optB86b-vdW gives Pb$_{2}$HfTiO$_{6}$ (P4/mmm, #123) (at 6 GPa) (remark: doubtful) an electron effective mass of 0.74 m0.
PBEsol gives Co$_{2}$OS (P$\bar{6}$m2, #187) (remark: without LO-TO splitting) a highest Γ-point phonon frequency of 430 cm-1.